| Crystal | Space group | Theory | Volume [Å³ per atom] |
|---|---|---|---|
| Ta3GeB | Cmcm | r²SCAN | 15.0 |
| Ce2H2ICl3 | P3m1 | r2SCAN+rVV10 | 23.6 |